DFT results

According to DFT-PBE, Ge2N2O (space group Cmc21) (+2.4% biaxial strain in the (100) plane) has a calculated band gap Eg of 2.26 eV.
At the DFT-r2SCAN level, Hf₂ZrO₆ (space group No. 71) shows a calculated band gap Eg of 4.09 eV.
At the DFT-HSE06 level, In₃GaSe₃S (space group No. 156) ((0001) in-plane biaxial strain of -1%) shows a calculated band gap Eg of 1.38 eV.
At the DFT-r2SCAN level, Sc2AlN3 (space group P-3m1) (-1% uniaxial strain along [11-20]) shows a calculated band gap Eg of 0.69 eV.
According to rev-vdW-DF2, In2VPO8 (space group Amm2) (+3.6% biaxial strain in the (001) plane) has a calculated band gap Eg of 2.31 eV.
According to DFT-PBEsol, RuIr (space group No. 187) ((0001) in-plane biaxial strain of -2%) has a calculated band gap Eg of 0.00 eV.
According to r²SCAN+rVV10, Ba2Ag2CS (space group P-6m2) has a calculated band gap Eg of 0.00 eV.
According to HSE06@PBE, cubic lanthanum oxide ((111) in-plane biaxial strain of +1.6%) has a calculated band gap Eg of 5.13 eV. Experiment gives La2O3 (C-form, Ia-3) an optical gap of 5.6 eV (film, onset of strong absorption, UV absorption edge).
According to PW91, monoclinic dicopper tin trisulfide ((001) in-plane biaxial strain of -3%) has a calculated band gap Eg of 0.00 eV.
According to DFT-PBEsol, CoZnAl (space group No. 216) has a calculated band gap Eg of 0.00 eV.
According to HSE06+D3(BJ), lithium bismuthate (LiBiO₃) (space group No. 167) has a calculated band gap Eg of 1.71 eV. Measurements on LiBiO3 (Pccn) find a band gap of 1.63 eV.
At the r²SCAN+D3(BJ) level, orthorhombic SiSe2 (space group Ibam) (+3% biaxial strain in the (100) plane) shows a calculated band gap Eg of 2.09 eV. Measurements on unstrained SiSe2 (phase not stated) find a band gap of 2.4 eV.